{"compound": "LaRhBi", "space_group": "Pnma", "method": "r2SCAN+rVV10", "magnetic moment [μB/atom]": 0.00}
{"compound": "NaMgH3", "space_group": "Pnma", "method": "r2SCAN", "magnetic moment [μB/atom]": 0.00}
{"compound": "HfCuSiAs", "space_group": "P4/nmm", "method": "r2SCAN", "magnetic moment [μB/atom]": 0.00}
{"compound": "fluorite-type SrCl₂", "method": "r2SCAN", "magnetic moment [μB/atom]": 0.00}
{"compound": "Ba₂PdAu", "space_group": "Amm2", "method": "r2SCAN", "magnetic moment [μB/atom]": 0.00}
{"compound": "GeWO₄", "space_group": "P2₁3", "method": "r2SCAN", "magnetic moment [μB/atom]": 0.00}
{"compound": "CaNH", "space_group": "P4/nmm", "method": "r2SCAN", "magnetic moment [μB/atom]": 0.00}
{"compound": "ScGaO3", "space_group": "P63/mmc", "method": "r2SCAN", "magnetic moment [μB/atom]": 0.00}